DFT results

Crystal	Space group	Case	Functional	Remark	Result	measured
MoSSe	-	ultrathin sheet	PBE+D3(BJ)	-	E<sub>form</sub> -0.73 eV/atom	-
Ni<sub>2</sub>PtPdCo<sub>2</sub>Fe<sub>2</sub>	R3m	superlattice with 1/1 periodicity	EAM (force field)	-	elastic tensor component C<sub>44</sub> 45.26 GPa	-
ordered PbS<sub>0.5</sub>Te<sub>0.5</sub>	Pm	-	MACE-MPA-0 (machine-learned potential)	-	mean atomic volume 33.2 A^3/atom	-
WMoS<sub>2</sub>Se<sub>2</sub>	P-6m2	superlattice with 1/1 periodicity	GFN1-xTB (tight binding)	doubtful: it relaxed to a cell whose proportions differ from the given one's by over 8%	bulk modulus B<sub>0</sub> 56 GPa	-
NiCoMn<sub>2</sub>Si<sub>2</sub>	P-6m2	superlattice with 1/1 periodicity	PET-OMat-S (machine-learned potential)	-	G<sub>Hill</sub> 80.37 GPa; Hill-averaged Young's modulus 210.4 GPa; maximum phonon frequency at Γ (simulation cell) 392.5 cm^-1	-
ZrTaGe2Si2	P2	2:2 superlattice	MS2	doubtful: it includes the strain energy of another functional's geometry	E<sub>form</sub> -0.40 eV/atom	-
Au<sub>6</sub>ScMg	P-6m2	superlattice with 1/1 periodicity	r2SCAN meta-GGA	-	electronic density of states near the Fermi level (within about 0.4 eV) 0.376 states/eV per atom	-
GaSb	-	ultrathin sheet, bilayer, 180° twist, Sb on top of Sb	r2SCAN+D3(BJ)	-	a-axis lattice constant 3.484 Å; average nearest-neighbor distance 2.750 Å; thickness between the outermost atoms 15.26 Å; vertical separation of the two layer centers 9.548 Å	-
La2Br3Cl3	P-3	2 + 2 superlattice	DFT (PBEsol)	doubtful	hole effective mass (harmonic mean over directions) 1.169 m₀	-
SnIn<sub>3</sub>PdCuAu<sub>2</sub>	Pmm2	superlattice with 1/1 periodicity	PET-OMAD-S (machine-learned potential)	-	mean atomic volume 19.1 A^3/atom	-
CdZnAgAuMg<sub>2</sub>	P-6m2	superlattice with 1/1 periodicity	DFT (PBE)	-	mean atomic volume 18.9 A^3/atom	-
Pd2Ni2SeSTe2	P3m1	1:1 superlattice	WC	-	calculated energy band gap 0.00 eV	-
CdMgCs<sub>2</sub>Br<sub>6</sub>	P-3m1	superlattice with 1/1 periodicity	PBE+D3(BJ)	-	calculated energy band gap 3.39 eV	-
Sn<sub>2</sub>WZrSe<sub>4</sub>S<sub>4</sub>	C2/m	superlattice with 1/1 periodicity	PET-OMat-S (machine-learned potential)	-	E<sub>form</sub> -0.62 eV/atom	-
ordered Cd<sub>0.5</sub>Zn<sub>0.5</sub>Se	P-4m2	-	revPBE	-	hole effective mass (harmonic mean over directions) 0.188 m₀	-
In2Ga4AsPSb4	P3m1	2 + 2 superlattice	PET-MAD-S 1.6 (machine-learned potential)	-	E<sub>form</sub> -0.29 eV/atom	-
VS<sub>2</sub>	-	ultrathin sheet	DFT-LDA	-	net magnetization 0.11 Bohr magnetons per atom	-
Nb3In	Pm-3n	-	DFT (PBEsol)	-	electronic density of states near the Fermi level (within about 0.4 eV) 1.309 states/eV per atom	-
ZrSSe	-	sheet, two layers, turned 180°, S over Zr	HSE06@PBE	-	calculated min. direct gap 2.221 eV	-
Ti<sub>2</sub>SrBaO<sub>6</sub>	P4mm	superlattice with 1/1 periodicity	GW (G0W0 from PBE)	doubtful: the step to a band edge, which was taken from another method's bands, may not hold here	calculated energy band gap 3.35 eV	Ba0.5Sr0.5TiO3 (alloy, Pm-3m): optical gap = 3.05 eV (film, spin-coated at 5500 rpm on Si, annealed at 850 C, Tauc plot from reflectance)
PtPd	P4/nmm	superlattice with 2/2 periodicity	revPBE	-	mean atomic volume 15.7 A^3/atom	-
VGeSe<sub>4</sub>	P-3m1	superlattice with 2/2 periodicity	optB86b-vdW	doubtful: it includes the strain energy of another functional's geometry	E<sub>form</sub> -0.40 eV/atom	-
Al<sub>2</sub>GaInP<sub>4</sub>	Pm	superlattice with 1/1 periodicity	PBE+D3	-	calculated energy band gap 1.35 eV	-
Zn<sub>2</sub>Mn<sub>6</sub>CN	P4/mmm	-	MACE-MPA-0 (machine-learned potential)	-	mean atomic volume 11.4 A^3/atom	-
MoSeTe	-	sheet, two layers, turned 180°, Te over Mo	PBE+D3(BJ)	-	a-axis lattice constant 3.389 Å; average nearest-neighbor distance 2.599 Å; thickness between the outermost atoms 10.11 Å; vertical separation of the two layer centers 6.614 Å	-
WSTe	-	sheet, two layers, turned 180°, S over Te	PBE+D3(BJ)	-	interlayer binding energy of the bilayer 0.401 J/m2	-
In<sub>2</sub>S<sub>3</sub>	-	ultrathin sheet, bilayer, 180° twist, S on top of S	PBE+D3	-	E<sub>vac</sub> − E<sub>VBM</sub> 6.82 eV	-
Ce<sub>2</sub>TeI<sub>2</sub>	-	ultrathin sheet	DFT (PBEsol)	-	electronic density of states near the Fermi level (within about 0.2 eV) 2.842 states/eV per atom; spin polarization near the Fermi level 81.95 %; highest spin magnetic moment among all atomic sites 1.028 μ_B	-
TiSiGe<sub>2</sub>	P-4m2	superlattice with 3/3 periodicity	DFT-LDA	-	electronic density of states near the Fermi level (within about 0.4 eV) 0.466 states/eV per atom	-
TiHfLaKO<sub>6</sub>	Pm	superlattice with 1/1 periodicity	DFT (PBEsol)	-	ρ 6.499 g/cm^3; average nearest-neighbor distance 2.093 Å; a-axis lattice constant 4.023 Å; b lattice parameter 3.980 Å; c-axis length 7.985 Å; conventional unit cell angle β 90.07 °	-
MoWS<sub>2</sub>Te<sub>2</sub>	P3m1	-	PBE+rVV10L	-	hole effective mass (harmonic mean over directions) 0.971 m₀	-
GeSb<sub>2</sub>Se<sub>4</sub>	-	ultrathin sheet, bilayer, 180° twist, Se on top of Se	r2SCAN meta-GGA	doubtful	work function Φ 5.79 eV	-